Computed values

r2SCAN+rVV10 gives TlLaSe₂ (R3̄m) a shear modulus of 21 GPa and a Young's modulus of 55 GPa.